DFT results

* Ba2CaUO6 (Fm-3m): DFT-HSE06 calculated band gap 4.16 eV